DFT-r2SCAN run on InGaZnO4 in a low-density amorphous state at 4.75 g/cm³, H atom (neighbours Ga at 1.58 Å (which has 3 O), In at 2.21 Å (4 O); nearest O at 2.72 and 2.76 Å) at an O vacancy holding one H (charge -1; as H on metal; the missing O was bonded to 2 In and 1 Ga; nearest metals Ga at 1.6 Å, In at 2.3 Å, Ga at 3.3 Å, In at 3.6 Å and In at 3.7 Å) (remark: such values missed their lab check, which had only other elements; a learned potential made the glass; metals trap two of the electrons, and in HSE06 such forms are almost never as stable as charge +1) finished: ²H quadrupole coupling C_Q (eQV_zz/h) = 0.084 MHz, EFG asymmetry parameter η = 0.07
DFT-r2SCAN run on amorphous indium gallium zinc oxide with an atomic ratio of In:Ga:Zn = 2:3:1, In atom (bonded to 5 O at 2.05 to 2.22 Å), sample 2, generated by quenching, no defect introduced (remark: such values missed their lab check, which had only other elements; a learned potential made the glass) finished: ¹¹⁵In quadrupolar coupling constant C_Q = 226 MHz, EFG asymmetry parameter η = 0.47
DFT-PBEsol run on β-Si3N4(0001) with 6.0 NH2 and 6.0 NH per nm², band of the Si-N stretch of NH2 bonded to Si (mixed with the motion of the slab's own bonds; one mode per cell) at the reacting site before the step N-H* + SiH2I2 → N-SiH2I* + HI, 1.5 nm² cell finished: bond length averaged over the stretching bonds = 1.732 Å
HSEsol run on baddeleyite (O2Zr), lead-on-zirconium substitution (Pb_Zr), most stable geometry for each charge state (remark: not checked against measurements) finished: defect relaxation volume for q = 0 = 3.5 Å³, slope of the defect formation energy versus biaxial strain in the (001) plane (tensile positive) for charge state 0 = -49 meV/%, ∂E_form/∂ε for [100] uniaxial loading with free lateral relaxation, tensile strain positive, charge 0 = -12 meV/%
rev-vdW-DF2 run on gaseous Al(tmeda)H3 in the saturated vapor over solid Al(tmeda)H3, chain structure, P21/c, Z = 4 (primitive cell) (remark: this method missed its lab check on differences between like compounds; melting and decomposition are ignored; this method overstates metal-organics' vapor pressures, on average over tenfold; this functional's sublimation energies depend on the pseudopotentials) finished: equilibrium mole fraction at the temperature corresponding to a vapor pressure of 1 mmHg = 1
PBEsol ΔSCF on r2SCAN+rVV10 geometries run on Ir(111) with a quarter monolayer of O adsorbed at fcc hollows in a (2×2) pattern, surface Ir atom (bonded to 9 Ir, and to Cl of the adsorbate; 1.2 Å below the adsorbate-free surface's top heavy atom) beside intact adsorbed HCl, surface concentration Γ = 0.98 nm⁻² (remark: at best metastable, as a reacted form is lower) finished: E_B(Ir 4f7/2) (E_F = 0, calibrated to one experimental line) = 60.36 eV, E_B(Ir 4f7/2) − E_B(substrate Ir 4f7/2) = -0.44 eV
HSE06 on r2SCAN+rVV10 geometries run on Al-doped orthorhombic Pbcn HfO2 with 6.25% of cation sites doped and charge-compensating O vacancies on 1.56% of O sites, ε_xx = ε_yy = +2% referred to the polar phase's (111) plane, this phase's own lowest-energy orientation, one SQS realization, Hf30Al2O63 (remark: not checked against measurements) finished: energy relative to the polar o-phase (Pca2_1) film = -2.5 meV per formula unit
ωB97M-V//ωB97X-D3(BJ) run on gaseous Ru(CO)3(thf), name: tricarbonyl(tetrahydrofuran)ruthenium (remark: not checked against measurements) finished: ionisation energy (vertical) = 7.30 eV, adiabatic ionisation potential (AIP) = 6.32 eV, VEA = 0.20 eV, AEA = 0.65 eV, anion VDE = 1.74 eV
CCSD(T)//ωB97X-D3(BJ) run on gas-phase dissociative ionization e⁻ + SeH(tBu) → SeH⁺ + tBu + 2 e⁻ (remark: not checked against measurements) finished: E_th (thermochemical, 0 K) = 12.33 eV
HSE06 ΔSCF on r2SCAN+rVV10 geometries run on (101) surface of α-cristobalite SiO2 with a single-silanol density of 4.9 nm⁻², O atom (in a molecule with no bond to the surface; bonded to H and C; donating an H bond to O) of intact adsorbed tBuCOOH, surface concentration Γ = 0.61 nm⁻² (remark: not checked against measurements) finished: core-level O 1s binding-energy shift (relative to O bonded to H and C in gaseous tBuCOOH) = -0.46 eV
ωB97M-V/SMD//B3LYP-D4 with 12 explicit outer waters run on aqueous-phase [CuO(H2O)4]+, square pyramidal, triplet finished: mean net charge of the outer water shell from IAO population analysis = 0.35 e
PBEsol ΔSCF on r2SCAN+rVV10 geometries run on bare RuAl (110) substrate, surface Ru atom (bonded to H, 6 Al and 4 Ru, and to C of the adsorbate; 0.1 Å above the adsorbate-free surface's top heavy atom; one of 2 alike) beside intact adsorbed Sn(NMe2)4, surface concentration Γ = 1.00 nm⁻² (remark: its lab check passed, but had no case like this; partly dissociated, with a bond stretched by over 18%; its calibration, in a metal, may not carry over; at best metastable, as a reacted form is lower) finished: E_B(Ru 3d5/2) (E_F = 0, calibrated to one experimental line) = 278.74 eV
DFT-PBEsol run on the Ti adatom on Si/Ti-terminated C49 TiSi2(001), ideal cut (remark: not checked against measurements; its lowest form is Ti on Si's site plus Si adatom; uses lower magnetic states in which it wasn't relaxed; this ideal face wouldn't be stable in equilibrium) finished: effective formation energy (stoichiometric bulk reference, 300 °C) = 1.63 eV
ωB97M-V//ωB97X-D3(BJ) run on dissociative attachment of a free electron to RhBr(CO) (gas phase, products Rh(CO)⁻ and Br) (remark: not checked against measurements; unsure, as CCSD(T) disagrees) finished: E_th (thermochemical, 0 K) = 1.84 eV
PBEsol + Boltzmann transport with a constant mean free path run on C6Li [P6/mmm], r2SCAN-optimized geometry (remark: not checked against measurements) finished: three-axis-averaged transverse orbital Δρ/ρ(0) at Bℓ = 100 T nm (ℓ the mean free path) = 0.53 %, three-axis-averaged transverse orbital Δρ/ρ(0) at Bℓ = 1000 T nm (ℓ the mean free path) = 16 %, orbital LMR at B × MFP = 100 T nm (mean of three axes) = 0.12 %, orbital LMR at B × MFP = 1000 T nm (mean of three axes) = 4.9 %
r2SCAN + spin-orbit coupling + Boltzmann transport with a constant mean free path run on CdLaPd [P-62m], r2SCAN-optimized geometry (remark: the same calculation in r2SCAN missed its lab check) finished: apparent carrier concentration from the magnitude of the mean Hall coefficient at 295 K = 7.44 ×10²² cm⁻³, μ_H(295 K) per nm of mean free path = 0.463 cm2/V·s
LAK on r2SCAN geometries run on amorphous indium gallium zinc oxide with an atomic ratio of In:Ga:Zn = 10:1:1, In atom (neighbours O at 2.13, 2.16, 2.19, 2.22 and 2.24 Å; H at 1.94 Å; nearest metal In at 3.18 Å; 1.94 Å from the defect) at an O vacancy holding two H (charge 0; as two H on metals; the missing O was bonded to 3 In and 1 Zn; nearest metals In at 2.1 Å, In at 2.2 Å, Zn at 2.3 Å, In at 3.1 Å and In at 3.2 Å) (remark: such values missed their lab check, which had only other elements; a learned potential made the glass; the sign means little, as η is near 1) finished: ¹¹⁵In quadrupolar coupling constant C_Q = -115 MHz, EFG asymmetry parameter η = 0.90
transition-state theory on r2SCAN+rVV10 run on bare Mo(110), reaction [C2H5O]* + Ru(tmm)(CO)3 → [C2H5O]Ru(tmm)(CO)2* + CO (Ru(tmm)(CO)3 = tricarbonyl(trimethylenemethane)ruthenium) at a full inhibitor layer of ethanol (bound by EtOH → C2H5O* + ½ H2; 5.9 per nm²), 1.54 nm² cell, gas at 10 Pa (remark: not checked against measurements; from a constrained structure, not a true saddle; the final products' energy is unknown; with estimated vibrations) finished: lg(r_net / s⁻¹) per site, competing pathways excluded, T = 150 °C = -29.4, lg(r_net / s⁻¹) per site, competing pathways excluded, T = 250 °C = -24.4, lg(r_net / s⁻¹) per site, competing pathways excluded, T = 350 °C = -20.9
DFT-r2SCAN run on amorphous indium gallium zinc oxide with an atomic ratio of In:Ga:Zn = 1:3:6, O atom (neighbours Zn at 1.88 Å (which has 5 O), Ga at 1.89 Å (4 O), Zn at 1.92 Å (4 O); 2.42 Å from the defect) at interstitial H (charge -1; as H on metal; nearest metals Ga at 1.6 Å, Zn at 1.9 Å, Ga at 2.5 Å, Zn at 3.2 Å and Zn at 3.5 Å) (remark: not checked against measurements; a learned potential made the glass; usually not the lowest form at this charge; without the cell's charged background, about 0.2 eV higher per unit of positive charge; with the core hole its sign may differ) finished: initial-state ΔBE(O 1s) vs. the O mean in the defect-free film = -0.80 eV, change in the atom's initial-state O 1s binding energy on introducing the defect = -1.14 eV
r2SCAN+rVV10 run on Hf-substituted perovskite SrTiO3 (1 Hf on Ti sites per 4 formula units), coherent (110) epilayer on SrRuO3 substrate, SG P1 (remark: not checked against measurements; for one orientation of the dopants) finished: maximum atomic displacement of O relative to its ideal position = 0.34 Å
B2GP-PLYP-D3(BJ)//ωB97X-D3(BJ) run on the gas-phase dissociative ionization e⁻ + SnH3(tBu) → SnH2(tBu) + H⁺ + 2 e⁻ (remark: not checked against measurements) finished: E_th (thermochemical, 0 K) = 16.70 eV
DFT-r2SCAN run on LiCa2Si3 [Pnnm], r2SCAN structure, axes c < a < b finished: ballistic-limit conductance per cross-sectional area, current crossing the (001) plane = 0.298 ×10¹⁵ S/m², ballistic-limit conductance per cross-sectional area, current crossing the (100) plane = 0.133 ×10¹⁵ S/m², ballistic-limit conductance per cross-sectional area, current crossing the (010) plane = 0.0395 ×10¹⁵ S/m², ballistic-limit conductance per cross-sectional area, current crossing the (110) plane = 0.100 ×10¹⁵ S/m², ballistic-limit conductance per cross-sectional area, current crossing the (101) plane = 0.279 ×10¹⁵ S/m², ballistic-limit conductance per cross-sectional area, current crossing the (011) plane = 0.278 ×10¹⁵ S/m²
CCSD(T)//ωB97X-D3(BJ) run on gas-phase electron-impact dissociative ionization GaCl(OH) + e⁻ → OH⁺ + GaCl + 2e⁻ (remark: not checked against measurements) finished: E_th (thermochemical, 0 K) = 14.99 eV
LC-ωPBE-D3(BJ)/SMD//B3LYP-D4 run on wet chemical oxidation of the Si-Ge bond in SiGe (cluster model Si(GeH3)2F-GeH3) by aqueous H2O2, stepwise oxidation mechanism, 3 additional explicit waters, etchant concentration 1 mol/L (remark: this method missed its lab check; ωB97M-V's barriers for Ge and SiGe are far above those from measured etch rates) finished: overall free-energy barrier ΔG‡ (25 °C, largest climb from the reactants or any earlier minimum) = 108.3 kJ/mol, log₁₀(k_TST/s⁻¹) per bond (25 °C, [etchant] = 1 M) = -6.2
DFT (LDA) run on stack of MoS2, MoS2 and WS2 (bottom to top) in AbA BcB CbC stacking, stacking written from the bottom layer up, anion sites capitalized, lattice mismatch fully accommodated by strain (remark: not checked against measurements) finished: E_VBM − E_vac (top side) = -5.453 eV, conduction-band minimum (CBM) measured from the upper-surface vacuum level = -4.485 eV
ωB97X-D3(BJ) run on gaseous Nb(OEt)5⁻, doublet, anion of: pentaethoxoniobium finished: ZPE = 9.550 eV
HSE06 (partly with r2SCAN force constants) + T-matrix and Boltzmann transport run on alpha-Ge, substitutional aluminum (Al_Ge), -1 charge state, excluding phonon scattering by free carriers (remark: the same calculation in r2SCAN missed its lab check on dopants that give free carriers) finished: κ_L at 300 K with 1 × 10¹⁷ defects/cm³ = 66.5 W/(m K), phonon heat conductivity for 1 × 10¹⁸ defects per cubic centimetre at 300 K = 66.3 W/(m K), lattice heat conductivity for 1 × 10¹⁹ defects per cubic centimeter at 300 K = 65.1 W/(m K), 300 K lattice thermal conductivity at a defect density of 1E20 cm-3 = 56.0 W/(m K), lattice thermal conductivity at 300 K for a defect concentration of 1 × 10²¹ cm⁻³ = 31.6 W/(m K)
r2SCAN-D4//ωB97X-D3(BJ) run on gas-phase DEA reaction ZrFCl3 + e⁻ → ZrFCl2 + Cl⁻ (remark: not checked against measurements) finished: E_th (thermochemical, 0 K) = 1.42 eV
RPBE + harmonic transition-state theory on rescaled r2SCAN geometries and vibrations run on W [Pm-3n], interstitial hydrogen (H_i) diffusion, excl. tunneling effects (remark: the same calculation in r2SCAN missed its lab check on activation energies) finished: common logarithm of the diffusion constant in m² s⁻¹ at 100 °C = -10.3, common logarithm of the diffusion constant in m² s⁻¹ at 400 °C = -8.7, common logarithm of the diffusion constant in m² s⁻¹ at 800 °C = -7.9, activation energy for diffusion from the Arrhenius slope at 400 °C = 0.28 eV, log₁₀[D₀/(m² s⁻¹)] at 400 °C = -6.6
HSE06 on r2SCAN geometries run on amorphous In-Ga-Zn oxide (In:Ga:Zn = 3:1:2), O atom (neighbours In at 2.14 Å (which has 6 O), In at 2.17 Å (4 O), Zn at 2.20 Å (5 O), In at 2.21 Å (6 O); 3.76 Å from the defect) at an O vacancy holding one H (charge 0; as H on metal; the missing O was bonded to 3 In and 1 Ga; nearest metals In at 2.0 Å, Ga at 2.1 Å, In at 2.2 Å, In at 2.3 Å and Zn at 3.2 Å) (remark: not checked against measurements; a learned potential made the glass; it may ionize in a larger cell; this form is never the stable one in HSE06) finished: A_iso(¹⁷O) = -38.2 MHz, smallest-magnitude principal value of the ¹⁷O hyperfine tensor = -28.4 MHz, principal ¹⁷O HFCC (middle in magnitude) = -28.6 MHz, oxygen-17 principal hyperfine parameter A of largest magnitude = -57.7 MHz
DFT-r2SCAN run on NiSi [Pnma], unsupported (100) film with a thickness of 0.77 nm, made, conduction along [010] at 300 K, partitioned by atomic-sphere projection weights, slab of 12 atomic layers cleaved to leave Si 0.87 Å above the underlying Ni plane on each face, ordered array of 5.4 O adatoms per nm² on the upper face finished: relative contribution of atomic layer 12 from the top (silicon) to the ballistic conductance = 4.4 %
PBEsol ΔSCF on r2SCAN geometries run on cubic Y2O3 [Ia-3], interstitial O, charge -2, atom: O with 4 Y at 2.22 Å and 6 O at 2.63 to 2.68 Å, part of the defect (remark: such values missed their lab check) finished: E_B(O 1s) − E_B(O 1s, perfect crystal) = -1.33 eV